SCAN+rVV10 run on PtPdTe3Se in Cm finished: near-Fermi-level density of states (DOS, window half-width ≈ 0.4 eV) = 0.414 states/eV per atom
revM11 run on PtZnF6 in R-3, on the lattice of PtHgF6 finished: theoretical direct band gap = 10.04 eV